Calculated properties

Within vdW-DF-C09, PtSCl2 (space group P-1) (remark: doubtful: it relaxed to a cell whose proportions differ from the given one's by over 8%) is found to have a volume of 20.9 Å³ per atom.